Computed values

r²SCAN run on an O vacancy near the interface of amorphous SiO2 on amorphous InGaZnO4 (model 2), 1.8 Å into the amorphous SiO2 from interface 1, total charge 0, reaction: among the atoms of Si-Si + NH3, a step that breaks Si-H and N-H and forms Si-H and N-H (remark: one path at one site in one model; only one step of a longer route, starting from an intermediate; not checked against measurements) finished: E_IS relative to neutral site + NH₃(g) = -2.25 eV, final-state energy, E_FS, with the bare neutral site and NH₃ in the gas phase as the energy zero = -2.25 eV